Formula, Space group, Case, Theory, Result
Ni2Fe3, C2/m, under biaxial strain of -1.2% in the (100) plane, PBEsol, maximum distance from Ni to its first-shell neighbors 2.892 Å; ε⊥ (normal to the (100) plane) 1.636 %
PdNiGe2, Pmn2_1, under biaxial strain of -1.5% in the (001) plane, r2SCAN, maximum distance from Ni to its first-shell neighbors 2.933 Å; ε⊥ (normal to the (001) plane) 1.709 %
Ni3PtGe4, Pm, under biaxial strain of +1.5% in the (100) plane, PBEsol, maximum distance from Ni to its first-shell neighbors 2.910 Å; ε⊥ (normal to the (100) plane) -1.483 %
Mo2WNi, Cmm2, uniaxial strain ∥ [100]: +1.6%, PBEsol, maximum distance from Ni to its first-shell neighbors 3.270 Å; mean lateral strain ε_lat -0.639 %
NiAu, C2/m, -1% biaxial strain in the (100) plane, PBEsol, maximum distance from Ni to its first-shell neighbors 2.738 Å; ε⊥ (normal to the (100) plane) 1.066 %
Al8CuNi6Pt, Pmmm, uniaxial strain ∥ [001]: -1.5%, LDA, maximum distance from Ni to its first-shell neighbors 2.474 Å; mean lateral strain ε_lat 0.639 %
Ni6GaBi, Pmm2, +3% biaxial strain in the (010) plane, PBE, maximum distance from Ni to its first-shell neighbors 2.887 Å; ε⊥ (normal to the (010) plane) -2.697 %
ZrNiSi2, Pmn21, -1.5% uniaxial strain along [001], PBE, maximum distance from Ni to its first-shell neighbors 2.589 Å; mean lateral strain ε_lat 0.404 %
Cu5Ni, C2/m, under biaxial strain of -2.25% in the (001) plane, PBEsol, maximum distance from Ni to its first-shell neighbors 2.526 Å; ε⊥ (normal to the (001) plane) 1.614 %
NiFeB2, Pmc2_1, uniaxial strain ∥ [100]: -1.5%, PBE, maximum distance from Ni to its first-shell neighbors 2.165 Å; mean lateral strain ε_lat 0.539 %
NiRuGe2, Pmn2_1, under 10 GPa, r2SCAN, maximum distance from Ni to its first-shell neighbors 2.538 Å; relative change in volume ΔV/V0 -4.941 %
NiCoSi4, C2/m, uniaxial strain ∥ [100]: -2.4%, PBEsol, maximum distance from Ni to its first-shell neighbors 2.337 Å; mean lateral strain ε_lat 0.694 %